First-principles data

We ran r2SCAN with HSE06 band edges + a polaron self-interaction correction on Li incorporated on the Al sublattice in cubic AlP (remark: may be too deep) and found that its transition level above valence band (-1/-2) is 1.20 eV and its transition level below conduction band (-1/-2) is 1.08 eV.
When AlN:Zn,Ge (8.33 and 8.33 cat%, respectively), layered hexagonal structure with the layers fixed flat (zero pressure, one Al40Zn4Ge4N48 SQS) is calculated with DFT (r2SCAN) (remark: the same calculation in HSE06 missed its lab check), the calculated band gap (counting any defect levels) is 2.86 eV.
We ran HSE06 ΔSCF on an O atom (bonded to 1 Si at 1.61 Å and 1 Ga at 1.83 Å with an angle of 155°; 3.0 Å from the defect's centre; 1.0 Å into the amorphous SiO2 from the interface at the Ga face (0001) of GaN) at a Ga dangling bond (backed by three N) with added Cl (charge 0; 0.1 Å into the amorphous SiO2 from the interface at the Ga face (0001) of GaN) in a stack of SiO2 on the polar faces of GaN (remark: atoms' shifts narrowly missed their lab check; one small model of the interface) and found that its core-level O 1s binding-energy shift (relative to the same atom without the defect) is -0.04 eV.
We ran DFT (r2SCAN) on a Ga atom (bonded to 4 O; 3.99 Å from the defect) at interstitial H (charge -1; as H on metal; nearest metals Zn at 1.6 Å, Zn at 1.7 Å, Ga at 2.7 Å, Zn at 3.0 Å and Ga at 3.5 Å) in amorphous Ga-Zn oxide (Ga:Zn = 1:2) (remark: not checked against measurements; a learned potential made the glass; usually not the lowest form at this charge; includes a lasting rearrangement of the glass; without the cell's charged background, about 0.2 eV higher per unit of positive charge; with the core hole its sign may differ) and found that its initial-state Ga 1s binding-energy shift (relative to its element's mean in the defect-free film) is 0.02 eV and its initial-state Ga 1s binding-energy shift (relative to the same atom without the defect) is 0.03 eV.
When a Ni interstitial defect in alpha-Ga2O3 (R-3c) (q = +2, 2 unpaired e⁻, directional avg., excl. free-carrier scattering) is calculated with r2SCAN + T-matrix and Boltzmann transport (remark: this method missed its lab check on dopants that give free carriers; the defect's scattering is probably a little low; leaves out scattering by the defect's spin or reorientation), the lattice thermal conductivity at 300 K (1e17 defects/cm³) is 16.3 W/(m K), the lattice thermal conductivity at 300 K (1e18 defects/cm³) is 16.3 W/(m K), the lattice thermal conductivity at 300 K (1e19 defects/cm³) is 15.9 W/(m K), the lattice thermal conductivity at 300 K (1e20 defects/cm³) is 13.4 W/(m K) and the lattice thermal conductivity at 300 K (1e21 defects/cm³) is 7.58 W/(m K).
When F incorporated on the O sublattice adjacent to a H interstitial defect in alpha-quartz SiO2 (net magnetization 1 μB (q = -1), 0 μB (q = -2)) is calculated with hybrid DFT (HSE06) (remark: it has rearranged away from the named sites; one charge is never the lowest (negative U); the pair isn't bound at some charges; such values missed their lab check), the relaxation energy (charge -1, from the geometry of charge -2) is 1.78 eV and the relaxation energy (charge -2, from the geometry of charge -1) is 2.13 eV.
When the transition state of the gas-phase protolysis Ti(CH3)Cl3 + HN(CH3)2 → Ti(N(CH3)2)(CH3)Cl2 + HCl (singlet path) is calculated with ωB97X-D3(BJ), the H-Cl distance (forming bond) is 1.44 Å and the H-Cl Mayer bond order (forming bond) is 0.70.
When SiH2I2* → SiH2I* + I* on Si/Ti-terminated Ti5Si3(0001) is calculated with rev-vdW-DF2 (remark: not checked against measurements; the program warned about an electronic state; an adsorbate has partly split), the reaction energy (each species adsorbed separately) is -1.75 eV.
We ran HSE06 on r2SCAN geometries on a Ga atom (bonded to 4 O; 2.41 Å from the defect) at interstitial H (charge -1; as a hydroxyl; nearest metals Ga at 2.3 Å, Ga at 2.4 Å, In at 2.5 Å, Ga at 2.6 Å and In at 2.9 Å) in a-InGaZnO (In:Ga:Zn = 1:2:1) (remark: such values missed their lab check; a learned potential made the glass; metals trap two of the electrons, and in HSE06 such forms are almost never as stable as charge +1; includes a lasting rearrangement of the glass) and found that its quadrupole coupling C_Q of ⁷¹Ga is -16.5 MHz.
We ran LAK on r2SCAN geometries on a Ga atom (bonded to 4 O; 3.84 Å from the defect) at interstitial H (charge -1; as a hydroxyl; nearest metals Zn at 2.4 Å, Zn at 2.5 Å, Zn at 2.5 Å, Ga at 2.5 Å and Zn at 2.9 Å) in a-InGaZnO (In:Ga:Zn = 1:1:2) (remark: such values missed their lab check; a learned potential made the glass; it may ionize in a larger cell; metals trap two of the electrons, and in HSE06 such forms are almost never as stable as charge +1) and found that its quadrupole coupling C_Q of ⁷¹Ga is -7.7 MHz.
When Os incorporated on the Al sublattice in alpha-Al2O3 (R-3c) (charge -2, spin 1/2, about C1 symmetry, nucleus: Al with 6 O at 1.79 to 2.15 Å, 2.59 Å from the atom with the most spin) is calculated with hybrid DFT (HSE06) (remark: this charge is never the stable one), the quadrupole coupling eQVzz/h of ²⁷Al is -3.42 MHz, the field-gradient asymmetry η is 0.43, the net spin on the atom (in its Voronoi cell) is 0.021 electrons, the net s spin on the atom (in its PAW sphere) is 0.003 electrons, the net p spin on the atom (in its PAW sphere) is 0.002 electrons and the net d spin on the atom (in its PAW sphere) is 0.002 electrons.
We ran RPBE on r2SCAN geometries on vanadium diffusing interstitially in AlTa2C (P63/mmc) (remark: not checked against measurements) and found that its migration barrier (within the (001) plane) is 0.87 eV, its upper bound on the migration barrier (in all three dimensions) is 5.51 eV and its solution energy at the highest saddle (against bulk V) is 3.33 eV.